Computed values

- Al2B4AsP5 (Cm): HSE06 AlB2As3–AlB2P3 mixing energy (P3m1 endmembers as reference) -0.678 meV atom⁻¹
- EuAs2O4I (#123): HSE06 cell volume per atom 15.6 Å3/atom
- Fe7Pd (#229): HSEsol softest optical mode frequency at q = 0 (negative if unstable) 97.73 cm^-1
- NbRu4Al3 (#47): r²SCAN cell volume per atom 13.9 Å3/atom
- AgHgPTe4 (#7): r²SCAN computed direct band gap 0.759 eV
- SnPtS4 (#74): PET-OMAD-S (machine-learned potential) Voigt–Reuss–Hill shear modulus 26.32 GPa, VRH Young's modulus 65.29 GPa, Hill-averaged Poisson ratio 0.240, v_L (polycrystal) 3.709 km/s, shear sound speed (polycrystalline) 2.168 km/s, θ_D^el 256.1 K
- NiSe2 (#164), +1.2% biaxial strain in the (0001) plane: r²SCAN+D3(BJ) softest optical mode frequency at q = 0 (negative if unstable) 130.9 cm^-1
- ordered In0.5Al0.5Sb (#31): r²SCAN softest optical mode frequency at q = 0 (negative if unstable) 32.96 cm^-1, directionally averaged lattice thermal conductivity κ_L at 300 K 13.18 W m⁻¹ K⁻¹, mean κ_lat of the monoisotopic crystal at T = 300 K 13.30 W m⁻¹ K⁻¹
- ordered In0.25Ga0.75As (#25), -1% biaxial strain in the (010) plane: PET-OMAD-S (machine-learned potential) softest optical mode frequency at q = 0 (negative if unstable) 47.77 cm^-1
- Ti3RuZn4 (#123): HSE06 near-Fermi-level density of states (DOS, window half-width ≈ 0.2 eV) 0.617 states/eV per atom
- Ag3CuIn2 (#6), +2.25% shear strain between [001] and [010]: r²SCAN near-Fermi-level density of states (DOS, window half-width ≈ 0.2 eV) 0.257 states/eV per atom, energy relative to the unstrained structure 1.073 meV atom⁻¹, shear stress τ 0.762 GPa
- Cu2InBS4 (#82): GGA-PBEsol bulk modulus K 96 GPa